DFT results

r2SCAN meta-GGA predicts that the (100) surface of V4Mo3Tc (space group I4/mmm) has a surface energy of 3.00 J/m2.
r2SCAN meta-GGA predicts that β-Mg2V2O7 has a net moment of 0.00 μB/atom.
r2SCAN meta-GGA gives Zr2MoSi2 (111) (space group P4/mbm, #127) a surface energy of 2.29 J/m2.
r2SCAN meta-GGA predicts that the (11-20) surface of IrGe4 (space group P3121) (slab: large) has an adsorption energy of OOH by r2SCAN of 3.09 eV.
r2SCAN meta-GGA predicts that ReCo3Al4 (space group R-3m, #166) has a density of 8.07 g/cm³, an energy above competing phases of 138 meV/atom, a cohesive energy of 4.87 eV/atom and a states at Fermi level of 0.43 per eV per atom.
r2SCAN+rVV10 predicts that Cu16Cd8Sn7MoTe24Se8 (space group Cm, #8) has a volume of 28.1 Å³/atom.
r2SCAN+rVV10 predicts that ScNb3Si4Se4 (space group P4mm, #99) has a net moment of 0.00 μB/atom.
r2SCAN meta-GGA gives Ni3Ir2Pt2 (space group R-3m, #166) a bulk modulus of 252 GPa.
r2SCAN+U+rVV10 gives Ni(BF4)F (space group P-1) a calculated band gap of 4.49 eV.
HSE06 hybrid DFT predicts that GaS (space group P-62c, #190) has a calculated least direct gap of 2.78 eV. As measured, GaS (phase not stated) has a smallest direct gap of 3.05 eV (single crystal, 77 K).
r2SCAN meta-GGA gives Li3Cu12InTi4Te16 (space group I-43m, #217) a density of 5.57 g/cm³ and a cohesive energy of 3.49 eV/atom.
r2SCAN meta-GGA predicts that ScPt6Zn (space group P4/mmm, #123) has a density of 17.44 g/cm³, an energy above competing phases of -11 meV/atom, a cohesive energy of 5.71 eV/atom and a states at Fermi level of 0.76 per eV per atom.
HSE06 hybrid DFT predicts that In2TeSe (space group R3m) has an energy of formation of -0.53 eV/atom.
r2SCANh predicts that Cd16Ge15RuN32 (space group P1, #1) has an energy of formation of -0.06 eV/atom.
r2SCAN meta-GGA gives MgV2N3 (space group Cm, #8) an energy of formation of -1.22 eV/atom.
r2SCAN meta-GGA gives Gd2LuMg2Si3O11N (space group I-4, #82) a shear modulus of 95 GPa and a Young's modulus of 239 GPa.